Simulation summary

Crystal & Symmetry & Case & Functional & Remark & Result \\
\hline
AuZn$_5$ & P2$_1$/m, No. 11 & - & r2SCAN meta-GGA & - & lattice constant a 3.917 Å; lattice constant b 7.999 Å; lattice constant c 5.734 Å; density 9.742 g/cm³; mean distance to the nearest neighbour 2.628 Å; β of the conventional cell 96.19 ° \\
Sc4InGaN6 & Pm & O substituting for N (next to 1 In and 5 Sc), 1 in 12 & DFT (PBEsol) & - & substitution energy -2.5 eV \\
Ti$_3$V & - & slab cut parallel to the (110) plane, thickness ≈ 11 Å & MGGAC & - & work function 3.4 eV \\
SrZrGeO5 & C2/c & Ta substituting for Zr, 1 in 4 & r2SCAN meta-GGA & - & computed widest gap near the Fermi level 4.247 eV; computed gap between filled and empty levels 0.000 eV \\
Pd4Ge & Cmmm & neutral Pd-on-Ge antisite, 30-atom cell, Ge-rich & HSE06 hybrid DFT & doubtful: it includes the strain energy of another functional's geometry & defect formation energy 4.2 eV \\
Hf$_3$Nb$_3$TiC$_7$ & Cm, No. 8 & neutral vacancy on the carbon sublattice (site 2 of 7), 42-atom supercell, elemental reference states & r2SCAN+SOC & doubtful: it includes the strain energy of another functional's geometry & defect formation energy 0.0 eV \\
MgSc4PtCu2 & R-3m & neutral Sc vacancy (8-fold site), 32-atom cell & r2SCAN+SOC & - & density of states within about 0.4 eV of the Fermi level 0.729 states/eV per atom \\
HfNb$_3$C$_2$N$_2$ & Cm, No. 8 & (010) slab, film thickness 7.7 Å & r2SCAN meta-GGA & - & work function 4.0 eV \\
Ru4Zn2GaGe & P4/mmm & Al substituting for Ge, 1 in 4 & r2SCAN+D3(BJ) & doubtful: it includes the strain energy of another functional's geometry & substitution energy -0.5 eV \\
Mg$_2$Hg$_4$S$_2$TeSe$_3$ & P1, No. 1 & - & DFT (PBEsol) & - & volume 28 Å³/atom \\
A15 V$_3$Al & - & substitutional beryllium on the aluminum site, 1 out of 8 & r2SCAN+D3(BJ)-ATM & - & substitution energy 0.7 eV \\
BaTiO$_3$ & C2/m, No. 12 & neutral vacancy on the oxygen sublattice (site 3 of 3), supercell size: 30 atoms & DFT (PBEsol) & - & net spin moment of the cell 2 μB; largest spin moment on one atom 0.356 μB \\
CuMnSeTe & Cm, No. 8 & neutral manganese antisite on the copper site, 32-atom supercell, elemental reference states & HSE06 hybrid DFT & doubtful: it includes the strain energy of another functional's geometry & defect formation energy -0.9 eV \\
Pd$_7$Sn$_4$Pb$_4$ & Pm, No. 6 & - & DFT (PBEsol) & - & density of states within about 0.4 eV of the Fermi level 0.428 states/eV per atom; energy of mixing from Pd7Sn8 and Pd7Pb8 in the P2/m structure 15.49 meV/atom \\
AuCu$_5$ & - & slab cut parallel to the (10$\bar{1}$0) plane, film thickness ca. 12 Å, Miller–Bravais indices {11-20} in the hexagonal parent, Ag substitution at the outermost Cu positions & HSE06 hybrid DFT & - & density of states within about 0.2 eV of the Fermi level 0.182 states/eV per atom \\
Ba$_2$TiRuO$_6$ & Fm$\bar{3}$m, No. 225 & - & HSE06 hybrid DFT & - & volume 13 Å³/atom \\
La$_3$IrNi$_2$Sn$_3$ & P31m, No. 157 & neutral iridium antisite on the lanthanum site, supercell size: 27 atoms & r2SCAN meta-GGA & - & density of states within about 0.4 eV of the Fermi level 0.519 states/eV per atom \\
Au$_9$Ag$_2$Sn & P4/mmm, No. 123 & neutral carbon interstitial defect, supercell size: 24 atoms & r2SCAN meta-GGA & - & largest shift of a host atom 0.451 Å \\
Sn$_5$S$_4$Se$_6$ & P3m1, No. 156 & substitutional indium on the tin site (site 4 of 5), 1 out of 15 & r2SCAN+rVV10 & - & substitution energy 0.4 eV \\
Co3NiCu3 & Fmm2 & - & r2SCAN meta-GGA & - & density of states within about 0.4 eV of the Fermi level 0.716 states/eV per atom; spin polarisation near the Fermi level -60.91 %; largest spin moment on one atom 1.974 μB \\
Cs$_3$Ag$_2$I & C2/c, No. 15 & - & r2SCAN meta-GGA & - & volume 57 Å³/atom \\
NaBi2 & Fd-3m & Sn substituting for Bi, 1 in 16 & DFT (PBEsol) & doubtful & density of states within about 0.4 eV of the Fermi level 0.293 states/eV per atom \\
Sc$_3$Zr & C2/m, No. 12 & substitutional lutetium on the scandium site (site 1 of 3), 1 out of 24 & DFT (PBEsol) & - & density of states within about 0.4 eV of the Fermi level 1.470 states/eV per atom \\
Sr14CaMg & P4/mmm & - & HSEsol & - & density of states within about 0.4 eV of the Fermi level 1.030 states/eV per atom \\